DFT results

the MoF6 + bare rutile SnO2(110) system (intact molecule, surface coverage 0.78 nm^-2) was studied in r²SCAN+rVV10 (remark: the gap nearly closes, so it's sensitive to the cell and method; at best metastable, as a reacted form is lower in r2SCAN+rVV10), where its shortest bond from adsorbate F to surface Sn equals 2.33 Å and its largest change in Mo-F bond length on adsorption equals 0.073 Å.